DFT results

Q: What does ωB97X-D3(BJ) give for the exit-channel complex of the protolysis CuCl(g) + HBr(g) → CuBr(g) + HCl(g) (singlet)?
A: The r(Cu–Cl) of the scissile bond is 2.24 Å, the bond order (Mayer) of the Cu–Cl bond broken on going from reactants to products is 0.47, the r(H–Br) of the scissile bond is 4.80 Å, the bond order (Mayer) of the H–Br bond broken on going from reactants to products is 0.00, the r_Cu–Br (bond formed during the reaction) is 2.21 Å and the MBO(Cu–Br) for the bond formed during the reaction is 0.93.